[CCSD(T)//ωB97X-D3(BJ)] gas-phase dissociative electron attachment e⁻ + MoO2Cl(OEt) → MoO2Cl + OEt⁻ (remark: not checked against measurements; some of this molecule's thresholds have a large triples correction): thermochemical threshold energy at 0 K = 2.62 eV
[r2SCAN-D4//ωB97X-D3(BJ)] the gas-phase dissociative electron attachment e⁻ + GaBr3(CO) → GaBr3⁻ + CO (remark: not checked against measurements): thermochemical threshold energy at 0 K = -1.82 eV